Ga$_{6}$Ag$_{8}$InCdSr$_{4}$ [I-42m, no. 121] | PET-OMat-S (machine-learned potential) | bulk modulus 48 GPa